| Crystal | Symmetry | Case | Method | Remark | Result |
|---|---|---|---|---|---|
| K2NiF4-type Ca2SiO4 | I4/mmm | - | RS-DDH | - | calculated minimum direct band gap 7.823 eV |
| CaMgSe2 | #166 | - | GGA-PBEsol | - | ΔH_f -1.6 eV/atom |
| Sc3Ti3In2 | Amm2 | - | PET-OMat-S (machine-learned potential) | - | volume per atom 21 Å^3/atom |
| KLiHgF6 | #149 | - | r²SCAN | - | DOS near E_F (about ±0.2 eV) 1.128 states/eV per atom |
| AuNO2F6 | #10 | at 1.5 GPa | B3LYP | - | calculated band gap 4.3 eV |
| TaWMo2As4 | Amm2 | - | LDA | - | ΔH_f -0.3 eV/atom |
| Ge2SSe | I41/amd | at 2 GPa | GGA-PBEsol | - | softest optical mode frequency at q = 0 (negative if unstable) -84.10 1/cm |
| SnSi6C | Pm | -2.25% biaxial strain in the (100) plane | r²SCAN+rVV10 | - | volume per atom 18 Å^3/atom |
| LaYPd2 | #123 | on the lattice of LaYAg2 | HISS+SOC | - | DOS near E_F (about ±0.2 eV) 0.639 states/eV per atom; average Fermi velocity 5.787 10⁵ m/s |
| InGeAsS | P3m1 | - | LDA | - | calculated minimum direct band gap 0.549 eV |
| LaCd2SnGe | I4mm | - | HSE | - | volume per atom 25 Å^3/atom |
| NaHf2N3 | #164 | -0.5% biaxial strain in the (0001) plane | HSE | - | volume per atom 13 Å^3/atom |
| CsK2Ac3Te6 | #12 | - | HSE | - | calculated band gap 2.6 eV |
| ZrScV10 | #12 | - | GGA-PBEsol | - | DOS near E_F (about ±0.4 eV) 1.581 states/eV per atom |
| ScPdAg | #194 | - | HSE | doubtful: it includes the strain energy of another functional's geometry | ΔH_f -0.7 eV/atom |
| SrPbCl4 | #123 | - | r²SCAN | - | volume per atom 29 Å^3/atom |
| SrCdSi | #119 | - | rev-vdW-DF2 | - | volume per atom 27 Å^3/atom |
| rhombohedral double perovskite Ba2BiTaO6 | - | - | GGA-PBEsol | - | softest optical mode frequency at q = 0 (negative if unstable) 16.62 1/cm; mean electronic dielectric constant ε_∞ 5.677; directionally averaged long-wavelength refractive index 2.383; double refraction (n_e − n_o) -0.029 |
| In3PBi2 | #156 | - | GGA-PBEsol | - | Voigt–Reuss–Hill shear modulus 15.86 GPa; Hill Young's modulus E_H 42.20 GPa; single-crystal elastic constant C11 63.94 GPa; single-crystal elastic constant C12 31.65 GPa; single-crystal elastic constant C13 27.11 GPa; single-crystal elastic constant C33 74.07 GPa |
| In3Al3Sb2As4 | P3m1 | at 4 GPa | PET-OMAD-S+D3(BJ) (machine-learned potential) | without LO-TO splitting | ω_max(Γ) 392 1/cm |
| Hf3S3SeTe2 | #157 | - | HSE06+D3(BJ) | without LO-TO splitting | ω_max(Γ) 302 1/cm |
| Mo2Ga | #139 | - | r²SCAN-L | - | volume per atom 15 Å^3/atom |
| EuC2 | I4/mmm | +1% biaxial strain in the (001) plane | GGA-PBEsol | - | largest local spin magnetic moment μ_spin 6.506 Bohr magnetons; E(ε) − E(0) 1.567 meV per atom; ⟨σ_∥⟩ (tension positive) 1.590 GPa |
| In4C2SSe | I-4 | - | GGA-PBEsol | - | volume per atom 21 Å^3/atom |